LaY4In5 (space group P4/mmm), Hf substituting for Y (site 1 of 2), 1 in 16 by hybrid DFT (HSE06) (remark: doubtful: it includes the strain energy of another functional's geometry) -> substitution energy 1.43 eV
CoNiInSb (space group Pmma, orthorhombic) by DFT-PBEsol -> DOS within ~0.4 eV of EF 0.702 states/eV per atom, spin polarization near EF -29.68 %, maximum local spin moment 0.766 μB
(11-20)-oriented TaWMo2P4 surface (space group P3m1, trigonal), 6.4-Å-thick slab by DFT (r2SCAN) -> mean nearest-neighbor separation 2.407 Å, slab thickness between the outermost nuclei 5.244 Å, min. internuclear distance 2.351 Å
Zr2AgS4 (space group I41/amd), neutral Zr vacancy, 28-atom cell by rMGGAC -> DOS within ~0.4 eV of EF 0.014 states/eV per atom
Na2MoF6 (space group P-31m), neutral F interstitial, 27-atom cell by DFT-PBEsol -> DOS within ~0.4 eV of EF 0.396 states/eV per atom, spin polarization near EF 99.93 %, M_tot per cell 5 μB, maximum local spin moment 1.120 μB
beryllium diphosphide (BeP2) (space group C2/c, monoclinic), point defect Sb_P (site 2 of 5), with 6.25% antimony by DFT (r2SCAN) -> calculated largest eigenvalue gap in the neighborhood of the Fermi level 0.941 eV, calculated E_gap (HOMO-LUMO) 0.941 eV
CsCd4P3 (space group P4/mmm, tetragonal), point defect Cd_i⁰, 32 atoms per supercell by DFT (r2SCAN) -> calculated largest eigenvalue gap in the neighborhood of the Fermi level 0.447 eV, calculated E_gap (HOMO-LUMO) 0.000 eV
Hg2Zn2S3Te (space group P3m1), (11-20) surface, 6.1 Å film by hybrid DFT (HSE06) (remark: doubtful: it includes the strain energy of another functional's geometry) -> surface formation energy 0.15 J/m^2
PtAg3 (space group P-6m2, hexagonal) by DFT (r2SCAN) -> E_form -0.03 eV atom⁻¹
Ti4SnC2P (space group P-6m2, hexagonal) by PET-OMat-S (machine-learned potential) -> E_form -0.90 eV atom⁻¹
(0 0 1)-oriented Sc2TiMnSi2 surface (space group P-4m2, tetragonal), 21.1-Å-thick slab by PBEsol+DMFT -> maximum long-time d-shell magnetic moment in the paramagnetic phase 1.113 μB, maximum instantaneous local moment of a d shell 2.258 μB, quasiparticle mass renormalisation 1.580
ZrPdAg (space group P63/mmc, hexagonal), point defect Ag_Pd⁰, relative to the pure elements, supercell of 36 atoms by DFT (r2SCAN) (remark: doubtful: the cell's symmetry or starting geometry may have kept it from a lower structure) -> formation enthalpy 1.43 eV
Y7Co2Te2 (space group Imm2, orthorhombic), point defect P_Te (8-fold site), substituted fraction x = 1/6 by r²SCAN+rVV10+SOC -> DOS within ~0.4 eV of EF 0.863 states/eV per atom
Ga19Sn2P15Sb6 (space group Cm, monoclinic), pair arrangement: intermediate by SevenNet-l3i5+D3(BJ) (machine-learned potential) -> pair interaction energy (negative = attractive) 0.163 eV
Ag7Cu (space group I4/mmm, tetragonal), point defect O_i⁰, 32 atoms per supercell by DFT (LDA) -> DOS within ~0.4 eV of EF 0.278 states/eV per atom
Lu2Au2In (space group P4/mbm), (100) surface, 7.7 Å film by DFT (r2SCAN) -> mean nearest-neighbor separation 2.877 Å, slab thickness between the outermost nuclei 5.998 Å, min. internuclear distance 2.845 Å